- hydroxylated monoclinic HfO2(-111) surface (2.3 terminal OH/nm², 2.3 bridging OH/nm²), surface Hf atom (bonded to 6 O, and to O of the adsorbate; 1.8 Å below the adsorbate-free surface's top heavy atom) beside intact adsorbed EtOH, coverage 0.76 per nm²: PBEsol ΔSCF on r2SCAN+rVV10 geometries (remark: its lab check passed, but had no case like this; less sure for a transition metal in a compound) binding energy offset of the hafnium 4f7/2 photoemission peak from the substrate's own peak 0.15 eV
- gaseous ZrHF⁻, doublet, anion of: fluorohydridozirconium: PBE0-D3(BJ)//ωB97X-D3(BJ) electronic energy of the S = 3/2 state relative to the S = 1/2 state 0.12 eV
- Si(100)-(2×1):H with one H per dimer atom, inhibitor layer of acetylacetone (enol) (bound by Hacac + H* → C5H7O2* + H2), 1.18 nm² cell: r2SCAN+rVV10 (remark: this method missed its lab check on layers' densities and losses; this layer may not form) coverage at saturation, defined by site exhaustion or by further molecules gaining over 0.5 eV less than the first 3.4 molecules per nm²
- YCoGe2 [Cmcm], r2SCAN structure, axes c < a < b: LAK ballistic conductance per unit area across the (001) plane 0.699 ×10¹⁵ S/m², ballistic conductance per unit area across the (100) plane 0.596 ×10¹⁵ S/m², ballistic conductance per unit area across the (010) plane 0.296 ×10¹⁵ S/m², ballistic conductance per unit area across the (110) plane 0.585 ×10¹⁵ S/m², ballistic conductance per unit area across the (101) plane 0.652 ×10¹⁵ S/m², ballistic conductance per unit area across the (011) plane 0.683 ×10¹⁵ S/m²
- gas-phase dissociation GaMe(Me-amd)⁺ → Ga(Me-amd)⁺ + CH3, Me-amd: N,N'-dimethylacetamidinato: ωB97M-V//ωB97X-D3(BJ) (remark: not checked against measurements) dissociation energy at 0 K 3.47 eV
- 4H-silicon carbide, Mn-on-Si substitution, 4H polytype, charge 0, spin 3/2, on the hexagonal site of Si, about C3v symmetry, nucleus: Mn with 4 C at 1.96 to 2.00 Å, part of the defect and with the most spin: r2SCAN on HSE06 geometries (remark: not checked against measurements; may be spin-contaminated) ⁵⁵Mn NQCC (eQV_zz/h) -87.7 MHz
- V_OH defect (one H inside an O vacancy) in amorphous In2O3, Fermi level at the conduction band minimum, against ½O2 and ½H2: HSE (remark: a learned potential made the glass; not checked against measurements) site-to-site variation (standard deviation) of ΔH_f for the defect with charge +1 0.32 eV
- copper [Fm-3m, no. 225], step along [1-12] on the (110) surface, unreconstructed, one layer high, from the vicinal (13 11 -1) surface with terraces 12.4 Å wide: GGA-PBEsol (remark: the same calculation in r2SCAN+rVV10 missed its lab check) energy to form one repeat length of step edge 168 meV, formation energy per unit length of step edge 38.4 meV/Å
- the gas-phase reaction Sc(hfac)3 → Sc(hfac)2 + hfac, hfac: hexafluoroacetylacetonato: a collision-limit estimate on r2SCAN-D4//PBE0-D3(BJ) (remark: not checked against measurements; the functionals disagree widely; the program warned about an electronic state) maximum possible log10 k∞ at 200 °C, k∞ in s⁻¹ -24.1, maximum possible log10 k∞ at 300 °C, k∞ in s⁻¹ -16.1, maximum possible log10 k∞ at 400 °C, k∞ in s⁻¹ -10.5
- Ta(C2H4)I4(a) → TaI4(a) + C2H4(a) at the Al-terminated Al3Ta(110) surface: harmonic transition-state theory on rev-vdW-DF2 (remark: this method missed its lab check on barriers) decadic logarithm of the forward rate coefficient in s⁻¹ at 200 °C 8.8, decadic logarithm of the forward rate coefficient in s⁻¹ at 300 °C 9.6, decadic logarithm of the forward rate coefficient in s⁻¹ at 400 °C 10.1, log10 k_b (s⁻¹ per site, unit coverages) at 300 °C 2.5
- Bi(H2PO4)(H2O)7²⁺ (aq), square antiprismatic, singlet, ligand bound by 1 phosphoryl O, protonated at phosphoryl O ×2; ligand, in any protonation state: phosphate: B3LYP-D4/C-PCM with no outer waters bond length from Bi to the ligand's phosphoryl O 2.355 Å, distance from Bi to the nearest coordinated water oxygen 2.507 Å, maximum Bi–O(water) bond length 2.576 Å
- thermal ALD of Mo on Mo(110) using Mo(acac)3 and O3, doses: 10 Pa for 2 s then 100 Pa for 10 s, with 5 s purges, acac: acetylacetonate: a mean-field microkinetic model on rev-vdW-DF2 (worse than guessing on published processes) (remark: this model missed its lab check; the precursor already loosens a ligand as it lands; the model has no sink for the precursor's carbon, so any that stays limits growth; saturation is unsure, as dense layers rebuild the surface; self-limited growth, with solid MoO2 favoured) net growth per cycle (GPC) of Mo at 400 °C 1.4 atoms/nm²
- ZrO2:Y (Pca2₁, 6.25% cation-site substitution, 1.56% of O sites vacant for charge balance), (111) film at -1% biaxial strain, one quasi-random Zr30Y2O63 cell, uniform polarization reversal through the tetragonal structure: GGA-PBEsol (remark: not checked against measurements) energy barrier for polarization reversal 31.4 meV per formula unit, energy offset of the reversed-polarization state from the starting state, without dopant migration 14.1 meV per formula unit, P_s along c (ΔP/2) 50.4 μC/cm2
- ZnEt2 adsorbed on fluorinated anatase TiO2(101), with 5.2 terminal F and 5.2 bridging F per nm², coverage 0.86 per nm², intact: r2SCAN+rVV10 (remark: not checked against measurements; the gap nearly closes, so it's sensitive to the cell and method) adsorbate binding energy E_b (more negative = stronger binding) -1.00 eV
- Ta-site K in amorphous TaN, mean over sites: PBEsol on r2SCAN geometries (remark: not checked against measurements; a learned potential made the glass) E_sub with μ_K and μ_Ta set to the bulk elements 3.55 eV
- nickel monoaluminide [Pm-3m, no. 221], vacancy-mediated migration of Rh, on Al's site, paired with a vacancy of Al, rich limits set by the pure elements or spontaneous vacancies, ignoring other compounds: RPBE on r2SCAN geometries (remark: the same calculation in r2SCAN missed its lab check; a lower, disordered structure isn't counted; an upper bound; diffusion in real samples may be far faster) activation energy of diffusion with equilibrium vacancies, Ni-rich 2.47 eV, activation energy of diffusion with equilibrium vacancies, Al-rich 3.51 eV
- CO on amorphous Si3N4 bearing NH2 and NH at 4.3 and 4.3 per nm², respectively, coverage 0.86 per nm², intact: r2SCAN+rVV10 (remark: one small patch, and a learned potential made the glass; the surface is metastable, as it has a lower form; at best metastable, as a reacted form is lower in r2SCAN+rVV10) total Bader charge summed over the adsorbate atoms, net of nuclear charge -0.03 e, vacuum level shift ΔE_vac due to adsorption 0.09 eV
- CH2C* dissociation to CHC* + H* on the CoAl(110) surface exposing both Al and Co: rev-vdW-DF2 r(C···H) of the scissile bond in the transition structure 1.48 Å, magnitude of the imaginary frequency at the transition state in the rigid-slab approximation 783 cm^-1, net atomic Bader charges summed over the adsorbate in the transition state -0.98 e, ZPVE correction to the forward barrier height -0.16 eV
- gas-phase ion-pair formation e⁻ + RuEt(CO)2 → RuEt(CO)⁻ + CO⁺ + e⁻: r2SCAN-D4//ωB97X-D3(BJ) (remark: not checked against measurements; a ground state's spin is unsure) thermochemical threshold at 0 K 15.04 eV
- molybdenum disilicide [I4/mmm, no. 139], randomly placed Si atoms on Mo sites, 12.2 per 100 lattice sites, or 37% of the Mo sites: GGA-PBEsol (remark: the lattice partly rebuilt itself on relaxing) atomic RMSD from ideal lattice sites 0.36 Å, largest principal strain against the perfect crystal at equal volume (in any cell, uncertain by up to 2 points) 2.5 %
- silicon nitride wet-etch step in which aqueous H3O⁺ breaks the Si-N bond of the model cluster Si(NHSiH3)(NH2)2-NHSiH3 by acid hydrolysis, 3 further explicit waters, etchant at 1 mol/L, associative path: B3LYP-D4/C-PCM (remark: this method missed its lab check; probably overstates the barrier, as another protonated group would leave first; ωB97M-V's Si-N barriers are far below those from measured etch rates) Gibbs free energy increase at 25 °C between the two points that define the ωB97M-V barrier 60.8 kJ/mol
- amorphous In-Ga oxide (In:Ga = 1:5), O atom (bonded to 3 Ga; 2.55 Å from the defect) at interstitial H (charge -1; as a hydroxyl; nearest metals Ga at 2.3 Å, Ga at 2.4 Å, In at 2.6 Å, Ga at 2.8 Å and Ga at 3.0 Å): r²SCAN (remark: not checked against measurements; a learned potential made the glass; metals trap two of the electrons, and in HSE06 such forms are almost never as stable as charge +1; without the cell's charged background, about 0.2 eV higher per unit of positive charge; with the core hole its sign may differ) initial-state chemical shift of the O 1s binding energy from its mean in the defect-free film -0.77 eV, initial-state O 1s core-level binding energy shift relative to the same atom in the defect-free structure -0.07 eV
- isolated slab with 8 metal-atom layers built from bulk ferroelectric Pca21 ZrO2 in the (101) orientation, polar axis c, at +1.5% biaxial strain, with 1 × (OH⁻ added on the positive face and H⁺ added on the negative face) per 38 Å² cell: r2SCAN+rVV10 (remark: not checked against measurements) mean bond length in cation plane 1 from the P+ surface 2.101 Å, mean bond length in cation plane 2 from the P+ surface 2.133 Å, mean bond length in cation plane 3 from the P+ surface 2.156 Å, mean bond length in cation plane 4 from the P+ surface 2.155 Å, mean bond length in cation plane 5 from the P+ surface 2.157 Å, mean bond length in cation plane 6 from the P+ surface 2.155 Å
- AlN(10-10) (clean surface), surface Al atom (bonded to 3 N, and to Cl of the adsorbate; 0.1 Å below the adsorbate-free surface's top heavy atom; one of 2 alike) beside intact adsorbed SiH2Cl2, coverage 1.08 per nm²: r2SCAN ΔSCF on r2SCAN+rVV10 geometries (remark: its lab check passed, but had no case like this; its calibration, in a metal, may not carry over; at best metastable, as a reacted form is lower) Al 2p3/2 core-level binding energy (CLBE, from the surface's pre-adsorption vacuum level, aligned to one measured peak) 78.28 eV
- gas-phase reaction SiF3(OiPr) → SiHF3 + Me2CO: ωB97M-V//PBE0-D3(BJ) (remark: not checked against measurements) Δ‡H at 298 K (one step) 281.6 kJ/mol, one-step free-energy barrier, ΔG‡, at T = 298 K and p = 1 bar 286 kJ/mol, one-step free-energy barrier, ΔG‡, at T = 500 K and p = 1 bar 288 kJ/mol, one-step free-energy barrier, ΔG‡, at T = 700 K and p = 1 bar 290 kJ/mol
- titanium disilicide [Fddd, no. 70], Ge interstitial defect: optB86b-vdW on r2SCAN geometries (remark: not checked against measurements; it pushes an atom of Si off its site) E_sol(Ge) vs. bulk Ge 2.56 eV
- amorphous oxide with a metal composition of In:Ga:Zn = 1:3:2, In atom (neighbours O at 2.10, 2.19, 2.24, 2.26 and 2.60 Å; nearest metal Ga at 2.99 Å; 2.18 Å from the defect) at an O vacancy holding one H (charge 0; as H on metal; the missing O was bonded to 1 In and 3 Ga; nearest metals Ga at 1.7 Å, In at 2.2 Å, Ga at 2.3 Å, Ga at 2.4 Å and Ga at 3.0 Å): HSE06 on r2SCAN geometries (remark: not checked against measurements; a learned potential made the glass; this method's Ga and In couplings were 30 to 70% too small in two measured radicals; the isotropic part lacks core polarization; this form is never the stable one in HSE06) isotropic hyperfine interaction with the indium-115 nucleus 1690 MHz, ¹¹⁵In hyperfine interaction along the principal axis of weakest coupling 1626 MHz, ¹¹⁵In hyperfine interaction along the principal axis of second-strongest coupling 1629 MHz, principal ¹¹⁵In hyperfine coupling constant of greatest magnitude 1815 MHz
- InAl7N8 [Cm, no. 8], Be-on-In substitution, an ordered alloy: DD-RSH-CAM (remark: a lower state may be missing; a further charge may be stable; this method missed its lab check) most positive stable charge state 3 e, minimum stable charge q_min -1 e
- an O vacancy in amorphous In-Ga-Zn oxide (In:Ga:Zn = 2:3:1), 174-atom sample no. 6: HISS (remark: a learned potential made the glass; not checked against measurements) (+2/0) charge transition level below the conduction band minimum, between the most stable site of each charge state 0.22 eV
- Mo native oxide, modeled as a-MoO3 with 4.1 OH/nm², reaction O-H* + Ru(EtCp)(NC4H4) → O-Ru(EtCp)* + pyrrole (Ru(EtCp)(NC4H4) = (ethylcyclopentadienyl)(pyrrolyl)ruthenium), 1.46 nm² cell: rev-vdW-DF2//r2SCAN+rVV10 (remark: not checked against measurements; one patch of a glass that a learned potential made) reaction energy between isolated reactants and isolated products -0.43 eV
- the reaction CH3N(CH)CH3* → CH3N(C)CH3* + H* on Rh(111): rev-vdW-DF2 (remark: this method missed its lab check) reaction barrier measured from the adsorbed reactant 0.45 eV
- gas-phase reaction SiH3(NEt2) + HF → SiH2F(NEt2) + H2: CCSD(T)//PBE0-D3(BJ) (remark: not checked against measurements; the barrier from the reactants' complex may be much higher) Δ‡H (one step, 298 K, from separated reactants) 105.0 kJ/mol